Calculated properties

With r2SCAN+rVV10, we obtain for orthorhombic MgBeSe₂ (No. 33) a formation energy of -1.2 eV/atom.
Calculations on monoclinic CuBS₂ (001) (No. 9) with r²SCAN (remark: may be polar) yield a surface energy of 0.4 J/m2.